Within r2SCAN+SOC, a Ga-for-Pb substitution (site 2 of 2) in LiIrPb2O6 [R3] (1 in 8) is found to have a density of states within about 0.4 eV of the Fermi level of 0.336 states/eV per atom.
Within r2SCAN, an Al-for-Ge substitution in Sc10Ge3Te3 [P31m] (1 in 9) is found to have a density of states within about 0.4 eV of the Fermi level of 0.754 states/eV per atom.
A neutral vacant Ti site (14-fold site) in Ti3IrO [I4/mcm] (30-atom cell) was studied in optPBE-vdW, where its density of states within about 0.4 eV of the Fermi level equals 0.793 states/eV per atom.
Ba5V5O14 [P-3m1] was studied in LDA, where its density of states within about 0.4 eV of the Fermi level equals 0.394 states/eV per atom, its spin polarisation near the Fermi level equals 36.74 % and its largest spin moment on one atom equals 1.623 μB.